Computed values

We ran PW91 on Cl substituting for N (site 2 of 2) in CHf5N4 (Immm) (with 25% chlorine) and found that its density of states within about 0.4 eV of the Fermi level is 0.407 states/eV per atom. When Ge3STe2 (Cm) is calculated with AM05 (remark: doubtful: it includes the strain energy of another functional's geometry), the formation energy is -0.1 eV per atom. When a (11-20) slab of AgIn (P3m1) (7.8 Å thick) is calculated with DFT (PBEsol), the mean distance to the nearest neighbour is 2.786 Å, the distance between the film's outermost nuclei is 6.926 Å and the shortest distance between two atoms is 2.739 Å. When AlBe2Ni3 (P-3m1) is calculated with SevenNet-0 (machine-learned potential), the shear modulus (Hill average) is 32.55 GPa, the Young's modulus (Hill average) is 92.28 GPa, the highest zone-centre vibration of the computed cell is 348.3 cm⁻¹, the energy of mixing from BeNi and AlNi in the Pm-3m structure is 13.52 meV/atom, the Poisson's ratio (Hill average) is 0.417 and the longitudinal speed of sound in a polycrystal is 6.127 km/s. We ran SevenNet-l3i5 (machine-learned potential) on a neutral O vacancy (next to 2 Ge and 1 Sn) in ordered Sn0.5Ge0.5O2 (I41md) (36-atom supercell, referenced to the pure elements) and found that its formation energy is 3.9 eV. When a (0 0 1) slab of CdO5Se2 (C2/c) (5.2 Å thick) is calculated with DFT (PBEsol), the ionization energy is 6.7 eV. When Sb substituting for Mo in MoS2Se2Ta (P-6m2) (1 of 4 replaced) is calculated with PBE+D3(BJ), the lattice constant a is 3.364 Å, the lattice constant c is 12.19 Å, the mean distance from the doped site to its 6 nearest neighbours is 2.687 Å and the change in volume per atom is 3.538 %. We ran r²SCAN+rVV10 on Se substituting for Te (next to 3 Bi) in BiGeSbTe4 (R3m) (1 of 16 replaced) (remark: doubtful: two programs disagree under rev-vdW-DF2) and found that its lattice constant c is 41.71 Å. We ran DFT (PBE) on a (0001) slab of GaMoSi (P3212) (8.8 Å thick) and found that its surface energy is 1.9 J/m². Experiment gives CdS (P63mc) a Poisson's ratio of 0.38. Experiment gives CdS (hexagonal, P63mc) a shear modulus of 15 GPa (293 K, polycrystal average from single-crystal data) and a Young's modulus of 42 GPa (polycrystal, 293 K). When zinc-blende cadmium monosulfide is calculated with DFT (PBEsol), the shear modulus (Hill average) is 17.39 GPa, the Young's modulus (Hill average) is 47.71 GPa, the elastic constant C11 is 74.46 GPa, the elastic constant C12 is 55.65 GPa, the elastic constant C44 is 26.22 GPa and the Poisson's ratio (Hill average) is 0.372. When a (1 0 1) slab of As2Fe2K (I4/mmm) (7.1 Å thick) is calculated with DFT (PBEsol), the density of states within about 0.2 eV of the Fermi level is 0.761 states/eV per atom, the spin polarisation near the Fermi level is -54.88 % and the largest spin moment on one atom is 2.129 μB. We ran DFT (PBE) on CHfNTi (P4/mmm) and found that its formation energy is -1.3 eV per atom. When MnAsO4 (manganese(III) arsenate) (Cmcm) is calculated with DFT-LDA (remark: doubtful: it includes the strain energy of another functional's geometry), the formation energy is -1.5 eV per atom. When Cl substituting for Se (site 1 of 2) in ordered AlTe0.25Se0.5S0.25 (P3m1) (1 of 8 replaced) is calculated with MACE-MPA-0+D3(BJ) (machine-learned potential), the substitution energy is -0.1 eV. When a neutral N vacancy (next to 4 Al) in Al2GaN3 (P3m1) (biaxially strained by +2% in the (0001) plane ({111} in cubic notation), cell of 24 atoms, elemental reference states) is calculated with DFT (PBE), the formation energy is 5.3 eV. When As substituting for Ge (next to 1 Ge and 3 Sn) in ordered Sn0.25Ge0.75 (R3m) (1 of 21 replaced) is calculated with DFT (PBEsol) (remark: doubtful: it includes the strain energy of another functional's geometry), the substitution energy is 0.2 eV.